DFT results

Calculations on aluminum-site nickel in AlN (aluminium nitride) (charge -1, spin 1, about Cs symmetry, nucleus: Ni with 4 N at 2.01 to 2.03 Å, part of the defect and with the most spin) with hybrid DFT (HSE06) (remark: transition-metal guests' couplings missed their lab check; the orbital term is left out, and may be large) yield an axial ⁶¹Ni hyperfine coupling b (A∥ = a + 2b) of 11.9 MHz.
Calculations on a complex of lithium in an interstitial position and hafnium-site titanium in monoclinic hafnium dioxide (in its lowest form at each charge) with DFT (r2SCAN) (remark: the supercell may bias an open shell's anisotropy; not checked against measurements) yield a lowest principal value of the elastic dipole (positive if it expands the crystal) (charge 0) of -4.3 eV, a middle principal value of the elastic dipole (positive if it expands the crystal) (charge 0) of -1.9 eV and a highest principal value of the elastic dipole (positive if it expands the crystal) (charge 0) of 3.8 eV.
With rev-vdW-DF2//r²SCAN+rVV10, we obtain for the removal of one surface atom as HfF4(g) on clean HfN(100) surface after uptake of 29.4 F atoms/nm² (0.81 nm² cell) (remark: not checked against measurements; a rebuilt layer, which a real surface needn't reach; an upper bound; the slab may be too thin) a removal energy (at the easiest site found, with any ligands taken from the surface) of 2.36 eV.
With DFT (PBEsol), we obtain for the band of the Si-O stretch of OH bonded to Si (mixed with the bend of OH bonded to Si; motion of the slab's own bonds; the lower in wavenumber of 2 such; 2 modes per cell) at the reacting site after the step Ru(chd)(CO)3 → Ru(chd)(CO)2* + CO (chd = 1,3-cyclohexadiene) on α-cristobalite SiO2(101) with 4.9 single silanols per nm² (1.6 nm² cell) (remark: such values missed their lab check in r2SCAN+rVV10; the product may have lower forms) a harmonic wavenumber (intensity-weighted mean) of 911 cm-1.